We ran scalar-relativistic Hartree-Fock on an isolated pair of neutral P and Te atoms (lowest electronic state found, relative to the separate atoms) (remark: not checked against measurements) and found that its interaction energy (0.6 Å apart) is 866.6 eV, its interaction energy (0.7 Å apart) is 525.4 eV, its interaction energy (0.8 Å apart) is 323.1 eV, its interaction energy (0.9 Å apart) is 206.8 eV, its interaction energy (1 Å apart) is 137.7 eV and its interaction energy (1.1 Å apart) is 94.16 eV. When a free-standing (111) film of 5 cation layers cut from polar orthorhombic (Pca21) ZrO2 (polar axis c, 1×2 cell, with 3 × (OH⁻ added on the positive face and H⁺ added on the negative face) per 92 Å² cell) is calculated with LDA on r2SCAN+rVV10 geometries (remark: not checked against measurements; includes the effect of the field from its faces' net charge), the excess energy per surface area (mean of both faces, relative to the crystal and free H2O at 0 K) is 0.957 J/m², the energy relative to the bulk monoclinic (P21/c) phase and free H2O at 0 K is 313.5 meV per cation and the energy change from the bare film (per pair of charges put on the faces, taking up H2O, negative if favorable) is -2.195 eV. We ran optB88-vdW//r2SCAN+rVV10 on an inhibitor layer of pentanenitrile (bound by BuCN + H* → C5H10N*) on a-Al2O3 (7.2 OH/nm²) (1.11 nm² cell) (remark: r2SCAN+rVV10 missed its lab check on layers' densities and losses; one patch of a glass that a learned potential made; sensitive to the site; the slab has a lower form; this layer may not form) and found that its reaction energy per added molecule (from 0 to 0.9 per nm²) is -1.16 eV, its reaction energy per added molecule (from 0.9 to 1.8 per nm²) is -1.33 eV, its reaction energy per added molecule (from 1.8 to 2.7 per nm²) is -1.03 eV, its reaction energy per added molecule (from 2.7 to 3.6 per nm²) is -1.44 eV, its reaction energy per added molecule (from 3.6 to 4.5 per nm²) is -0.91 eV and its reaction energy per added molecule (from 4.5 to 5.4 per nm²) is -0.33 eV. When antisite nitrogen on the silicon sublattice in beta-Si3N4 [P63/m, #176] (charge 0, C1 symmetry) is calculated with DFT-r2SCAN (remark: further local modes may be missing), the mean distance from N to 3 N neighbours (for the defect's N) is 1.454 Å and the net spin moment is 1 μB. When a (110)-oriented SrTiO3/BaZrO3 perovskite superlattice (3 and 1 cation planes in turn, stress-free, space group Pmc21, pseudocubic axes a ≤ b) is calculated with r2SCAN+rVV10 (remark: not checked against measurements; omits the quantum motion that keeps real SrTiO3 non-polar), the mean polar displacement of Ti along a is 0.000 Å, the mean polar displacement of Ti along b is 0.000 Å and the mean polar displacement of Ti along c is 0.163 Å. We ran r2SCAN+rVV10 on wurtzite GaN with Zn on 4.17% of the cation sites and Ge on 4.17% of the cation sites (stress-free, one quasi-random Ga44Zn2Ge2N48 cell, single domain) (remark: not checked against measurements) and found that its elastic constant C11 is 360 GPa, its elastic constant C12 is 136 GPa, its elastic constant C13 is 98 GPa, its elastic constant C33 is 399 GPa and its elastic constant C44 is 95 GPa. We ran ωB97M-V//ωB97X-D3(BJ) on the gas-phase dissociation CH2=NH → CH2 + NH (parent molecule: methanimine) (remark: not checked against measurements) and found that its bond dissociation energy at 0 K is 6.74 eV. When gaseous WHCl4 (name: tetrachlorohydridotungsten) is calculated with ωB97M-V without VV10//ωB97X-D3(BJ) (remark: not checked against measurements), the mean static electronic polarizability is 15.7 Å³. When Nb4CoP [P4/mcc, #124] (r2SCAN structure) is calculated with r2SCAN + Boltzmann transport with a constant relaxation time (remark: this method missed its lab check on Hall coefficients for a constant mean free path; the mean Hall coefficient's sign depends on the scattering that is assumed), the ordinary weak-field Hall coefficient at 295 K (negative if electron-like) (field along a) is -6.73 ×10⁻¹⁰ m³/C, the ordinary weak-field Hall coefficient at 295 K (negative if electron-like) (field along c) is -1.14 ×10⁻¹⁰ m³/C and the ordinary weak-field Hall coefficient at 295 K (negative if electron-like) (averaged over directions) is -4.87 ×10⁻¹⁰ m³/C. We ran r2SCAN+rVV10 on the reaction Hf-O + H2 → Hf-H + H-O of one molecule with one Hf-O bond in amorphous HfO2 (at one 2.17 Å bond picked as typical, with the attacked Hf bonded to 7 O, and the leaving O to 4 Hf at angles of 101°, 106° and 130° to the bond) (remark: not checked against measurements; a learned potential made the glass; the search is unsure in glasses with a metal) and found that its energy of the molecule beside the bond before it reacts (relative to the free gas and the empty glass) is 0.36 eV. We ran r2SCAN+rVV10 on a shorted capacitor of polar (Pca21) Hf0.5Zr0.5O2 (001) between W(110) electrodes (8 cation planes thick, ordered alloy, bcc W strained to fit the film, abrupt single-domain model, polarization counted from cubic fluorite, with 1/6 O added for each outermost cation at its top interface, polarized away from the top interface) (remark: the same calculation in HSE06 missed its lab check) and found that its electron barrier (interface that the polarization points away from) is 1.61 eV, its electron barrier (interface that the polarization points toward) is 1.89 eV, its hole barrier (interface that the polarization points away from) is 3.00 eV and its hole barrier (interface that the polarization points toward) is 2.72 eV. We ran DFT (LDA) on rutile-phase TiO2 containing 2 Ga in place of Ti and 1 vacant O site per 8 formula units (lowest arrangement found, (001) film at -2% biaxial strain, space group Cm, the ideal rutile cell's axes a ≤ b) (remark: the same calculation in r2SCAN+rVV10 missed its lab check; functionals disagree on whether it's polar; r2SCAN+rVV10 missed a lab check of how strain shifts anatase's soft mode; undoped rutile TiO2 comes out much too soft) and found that its soft-mode frequency along a is 19 cm-1, its soft-mode frequency along b is 19 cm-1, its soft-mode frequency along c is 137 cm-1, its soft-mode share of the ionic permittivity along a is 0.78, its soft-mode share of the ionic permittivity along b is 0.78 and its soft-mode share of the ionic permittivity along c is 0.12. We ran HSE06 + Boltzmann transport with a constant relaxation time on alpha-ZrSi (r2SCAN structure, axes b < c < a) (remark: the same calculation in r2SCAN missed its lab check on Hall coefficients for a constant mean free path; a component's sign depends on the scattering that is assumed) and found that its ordinary weak-field Hall coefficient at 295 K (negative if electron-like) (field along a) is -13.9 ×10⁻¹⁰ m³/C, its ordinary weak-field Hall coefficient at 295 K (negative if electron-like) (field along b) is -30.4 ×10⁻¹⁰ m³/C, its ordinary weak-field Hall coefficient at 295 K (negative if electron-like) (field along c) is -10.2 ×10⁻¹⁰ m³/C and its ordinary weak-field Hall coefficient at 295 K (negative if electron-like) (averaged over directions) is -18.2 ×10⁻¹⁰ m³/C. We ran PBE0-D3(BJ)/SMD//B3LYP-D4 with no outer waters on the displacement of 2 H2O from [Zn(H2O)6]²⁺(aq) by C6H4NO2⁻(aq) to form [Zn(C6H4NO2)(H2O)4]⁺(aq) (ligand, in any protonation state: picolinate) (remark: the same calculation in ωB97M-V/SMD missed its lab check; the method's mean absolute error on like measurements is 8.8 log units) and found that its log10 of the binding constant at 25 °C is 12.3. We ran r2SCAN-D4//ωB97X-D3(BJ) on the gas-phase reaction Si(OCH3)3(CH2CH2CH3) + SiH3NHSiH3 → Si(OCH3)2(N(SiH3)2)(CH2CH2CH3) + CH3OH (second reactant: a molecular model of an imide bridge; surface modeled: silicon nitride) (remark: not checked against measurements) and found that its activation enthalpy at 298 K (from separated reactants, singlet path) is 119.0 kJ/mol. When an O atom (neighbours Zn at 1.97 Å (which has 4 O), Zn at 1.98 Å (4 O), In at 2.09 Å (5 O), Zn at 2.27 Å (4 O); 2.37 Å from the defect) at an O vacancy (charge 0; the missing O was bonded to 1 In and 3 Zn; nearest metals Zn at 1.7 Å, Zn at 1.9 Å, In at 2.0 Å, Zn at 2.5 Å and Ga at 3.5 Å) in a-InGaZnO4 is calculated with r2SCAN ΔSCF (remark: not checked against measurements; a learned potential made the glass; it may ionize in a larger cell), the core-level O 1s binding-energy shift (relative to its element's mean in the defect-free film) is -0.36 eV. When (0001)-oriented wurtzite-type Al0.67Sc0.33N between Ti-terminated TiB2(0001) electrodes at zero bias (8 cation planes thick, ordered alloy with zigzag chains of the rarer cation, AlB2-type TiB2 strained to fit the film, abrupt single-domain model) is calculated with r2SCAN+rVV10 (remark: not checked against measurements; the electrode is strained by up to 6.8%), the out-of-plane zero-field polarization of the structure in the film's middle (counted from the layered hexagonal structure) is 113.3 μC/cm² and the out-of-plane strain in the film's middle (relative to the bulk at the same in-plane lattice) is 0.9 %. When Al(CH3)2Cl(ads) on Al3Ti(110) with Al termination is calculated with rev-vdW-DF2 (remark: an adsorbate has partly split; some starts fell apart, so it may be short-lived), the zero-point energy change on adsorption is 0 eV, the net Bader charge on the adsorbate is -0.79 e, the work function change on adsorption (one adsorbate per 1.4 nm²) is 0.25 eV and the highest harmonic wavenumber of the adsorbate is 2987 cm-1. When gaseous Hf(NCO)4 (name: tetrakis(isocyanato)hafnium) is calculated with ωB97X-D3(BJ), the zero-point energy is 1.446 eV. We ran transition-state theory on optB88-vdW//r2SCAN+rVV10 on the reaction CHO2* + H2O → HCOOH + OH* at a full inhibitor layer of HCOOH (bound by HCOOH + OH* → CHO2* + H2O; 4.1 per nm²) on a-SiO2 (4.1 OH/nm²) (1.45 nm² cell, gas at 10 Pa) (remark: r2SCAN+rVV10 missed its lab check on layers' densities and losses; one patch of a glass that a learned potential made; the loss may only thin the layer; the reference surface relaxed to a lower form; the slab has a lower form) and found that its log10 of the net rate per site in s⁻¹, ignoring competing reactions (150 °C) is 1.3, its log10 of the net rate per site in s⁻¹, ignoring competing reactions (250 °C) is 1.0, its log10 of the net rate per site in s⁻¹, ignoring competing reactions (350 °C) is 0.9 and its log10 of the net rate per site in s⁻¹, ignoring competing reactions (450 °C) is 0.7. When Si2H6* + Cl* → SiH3SiH2* + HCl* on Ru/Si-terminated CsCl-type RuSi(110) is calculated with harmonic transition-state theory on optB88-vdW//rev-vdW-DF2 (remark: the same calculation in rev-vdW-DF2 missed its lab check on barriers; a bond is so stretched that an adsorbate may be little more than its pieces), the log10 of the backward rate constant in s⁻¹ (300 °C, per site at unit coverages) is 12.9. When the Cl_O defect in a-In-Ga-Zn-O with a cation ratio of In:Ga:Zn = 4:2:3 (at an O site originally bonded to Ga at 1.89 Å, Ga at 1.92 Å, In at 2.29 Å, In at 2.30 Å) is calculated with DFT-r2SCAN (remark: a learned potential made the glass; not checked against measurements; one site in one model; in a larger cell the conduction band may take its electrons; includes a lasting rearrangement of the glass), the transition level below conduction band (+1/-1) is -1.35 eV. When a surface Ir atom (bonded to H and 9 Ir, and to Si of the adsorbate; 0.2 Å above the adsorbate-free surface's top heavy atom) beside reacted SiH2 (split into SiH (on Ir) and H (on Ir)) on bare (111)-oriented iridium surface (coverage 0.98 per nm²) is calculated with r2SCAN on r2SCAN+rVV10 geometries (remark: other products may be lower), the Bader charge of Ir (ground state) is -0.37 e and the Bader charge of Ir (with the core hole, counting its charge) is -0.49 e. When an In atom (neighbours O at 2.12, 2.16, 2.18, 2.19, 2.20 and 2.24 Å; nearest metal In at 3.14 Å; 5.31 Å from the defect) at an O vacancy (charge +1; the missing O was bonded to 1 In and 3 Zn; nearest metals In at 2.2 Å, Zn at 2.2 Å, Zn at 2.3 Å, Zn at 2.5 Å and Zn at 3.7 Å) in amorphous In-Ga-Zn oxide (In:Ga:Zn = 2:1:2) is calculated with DFT-r2SCAN (remark: a learned potential made the glass; it may ionize in a larger cell; this form is never the stable one in HSE06), the net s spin on the atom (in its PAW sphere) is 0.003 electrons, the net p spin on the atom (in its PAW sphere) is 0.000 electrons and the net d spin on the atom (in its PAW sphere) is 0.000 electrons. When an isolated system of one neutral nickel atom and one neutral zinc atom (lowest electronic state found, spin-unrestricted) is calculated with scalar-relativistic r2SCAN, the expectation value of S² (0.6 Å apart) is 0.00, the expectation value of S² (0.7 Å apart) is 2.01, the expectation value of S² (0.8 Å apart) is 2.09, the expectation value of S² (0.9 Å apart) is 2.06, the expectation value of S² (1 Å apart) is 2.01 and the expectation value of S² (1.1 Å apart) is 0.60. When V_O in a-In-Ga-O (In:Ga = 2:1) (mean over 3 sites with 3 In + 1 Ga around the O site) is calculated with DFT-HSE06 (remark: a learned potential made the glass; not checked against measurements; the RPA puts such levels lower in energy; leaves out sites that trap nothing; some of its traps are shallow in r2SCAN, and may ionise in a larger cell), the transition level below conduction band (+2/0) is -0.59 eV. When tetragonal (P42/nmc) Hf0.5Zr0.5O2 with Ca on 6.25% of the cation sites and compensating vacancies on 3.12% of the O sites (clamped to the polar phase's (111) plane at -2% biaxial strain, in its own lowest orientation, one quasi-random Hf15Zr15Ca2O62 cell) is calculated with r2SCAN+rVV10 (remark: not checked against measurements; the tetragonal cell is distorted, and is tetragonal only on average), the mean optical permittivity is 4.77. When the reaction Mg-O + H2O → Mg-OH + H-O of one molecule with one Mg-O bond in CaMgSi2O6 (amorphous) (at one 2.01 Å bond picked as typical, with the attacked Mg bonded to 6 O, and the leaving O to 1 Si, 2 Mg and 1 Ca at angles of 100°, 110° and 126° to the bond, before the molecule comes) is calculated with r2SCAN+rVV10 (remark: a learned potential made the glass), the Bader charge of the attacked Mg is 1.69 e and the Bader charge of the leaving O is -1.63 e. We ran RPBE on hcp Os (30-32)[1-210] symmetric tilt grain boundary (remark: the same calculation in r2SCAN missed its lab check) and found that its grain boundary energy is 1.925 J/m². We ran CCSD(T)//ωB97X-D3(BJ) on gaseous SiMe3Cl (name: chlorotrimethylsilane) (remark: not checked against measurements) and found that its vertical ionization energy is 10.74 eV and its adiabatic ionization energy is 9.87 eV. When the elementary step MoO2Cl2* → MoO2Cl* + Cl* on the Si termination of tetragonal MoSi2(112) at 12.1 nm⁻² O precoverage (1.24 nm² cell) is calculated with harmonic transition-state theory on RPBE//rev-vdW-DF2 (remark: the surface itself rearranges; the layer rearranges into a higher form than its reference, and a lower one may exist; the layer has a lower arrangement that the search missed; the saddle has no imaginary mode on a rigid slab; may include a further rebuilding of the surface; DFT didn't follow the whole path), the log10 of the backward rate constant in s⁻¹ (300 °C, per site at unit coverages) is -3.0. When the etch step F2(g) → F (on a further Si and a further Si) + F (on a further Si), with the surface's Si-Si and Si-Si parted (the first reaction of F2 near the Si-O back bond of (*O)2(*SiH)SiH; O inserted in two of its back bonds) on Si(100)-(2×1), with one H on each dimer atom (1.18 nm² cell) is calculated with r2SCAN+rVV10 (remark: its k-points omit Γ, so the gap may be too wide), the highest occupied level of the slab (before the step, relative to vacuum) is -5.26 eV and the lowest unoccupied level of the slab (before the step, relative to vacuum) is -3.48 eV.